Simulation summary

r2SCAN run on Cd3Cs2F8 (C2/m) finished: electron effective mass m_e* along the b direction = 0.53 m_0, electron mass 2° off the c-axis = 0.54 m_0, electron effective mass m* along a direction tilted 2° from the reciprocal axis a* = 0.69 m_0
r2SCAN run on TiNb5Co6 (Immm) finished: electric field gradient (EFG) V_zz at titanium nuclei = 0.26 ×10²¹ V/m², asymmetry parameter η of the Ti EFG tensor = 0.98, Ti quadrupolar coupling magnitude = 1.54 MHz, maximum titanium nuclear quadrupole resonance (NQR) frequency = 0.297 MHz
r2SCAN run on Fe4MoTa (F-43m) finished: unscreened free-carrier plasma energy ħω_p = 3.10 eV, lowest plasmon energy = 9.78 eV, α_s (opaque sample) = 38 %, light transmittance τ_v of a 10 nm layer = 14 %, average interband dielectric loss factor ε″ over the 800–2500 nm band = 62
r2SCAN shifted to the HSE06 gap run on BaO (barium oxide) (P6_3/mmc) finished: ordinary-ray index of refraction at a wavelength of 589 nm = 2.00, index of refraction for c-polarized light (589 nm) = 2.01; vs lab value: BaO (Fm-3m): refractive index 1.98 (at 589.3 nm, 293 K)